Cs3NbAl2C3 [P-62m], (10-10) surface, 16.1 Å film / PBE (remark: doubtful: the cells may differ in a second way, such as a distortion that only some of them made, so their differences needn't come from the stated change) / surface energy γ: 0.0 J/m2
VTi4N5(001) [Immm], 22.2 Å film / LDA (remark: doubtful: it includes the strain energy of another functional's geometry) / surface energy γ: 3.2 J/m2
ordered In0.5Ga0.5N(11-20) [R3m], 10.2 Å film / PW91 (remark: doubtful: it includes the strain energy of another functional's geometry) / surface energy γ: 1.3 J/m2
CrB-type CaSi(001), 7.7 Å film / r2SCAN (remark: doubtful: it includes the strain energy of another functional's geometry) / surface energy γ: 0.9 J/m2
CrMn3Te4 [P-3m1], (10-10) surface, 3.6 Å film / SevenNet-0 (machine-learned potential) (remark: not the ground state) / surface energy γ: 0.4 J/m2
3C-AlN(110), 9.3 Å film / r2SCAN (remark: doubtful: it includes the strain energy of another functional's geometry) / surface energy γ: 2.5 J/m2
TiBeCTe(11-20) [R3m], 6.7 Å film / PET-MAD-S 1.6 (machine-learned potential) (remark: doubtful: the cells may differ in a second way, such as a distortion that only some of them made, so their differences needn't come from the stated change) / surface energy γ: -0.7 J/m2
NiRu3(110) [Cmc21], 9.0 Å film / LDA (remark: doubtful: it includes the strain energy of another functional's geometry) / surface energy γ: 3.8 J/m2
ordered In0.5Al0.5N(010) [Pmn21], 17.7 Å film / PBE / surface energy γ: 3.1 J/m2
Cd3Sc(0001) [P63/mmc], 4.8 Å film / SevenNet-l3i5 (machine-learned potential) / surface energy γ: 0.6 J/m2
B2 RhSc(110) [Pm-3m], 6.8 Å film / SCAN (remark: doubtful: it includes the strain energy of another functional's geometry) / surface energy γ: 1.8 J/m2
NbWMo [Fmm2], (010) surface, 6.7 Å film / PET-OMAD-S (machine-learned potential) / surface energy γ: 2.9 J/m2
CoFeB(110) [Fmmm], 7.1 Å film / PBEsol / surface energy γ: 3.0 J/m2
Al2InN3(11-20) [P3m1], 6.5 Å film / r2SCAN / surface energy γ: 1.8 J/m2
AuLiAsCl(010) [Pmmn], 7.1 Å film / PBE+D3(BJ) (remark: doubtful: it includes the strain energy of another functional's geometry) / surface energy γ: 0.7 J/m2
MoW2(001) [Fmmm], 13.5 Å film / PBEsol (remark: doubtful: it includes the strain energy of another functional's geometry) / surface energy γ: 3.5 J/m2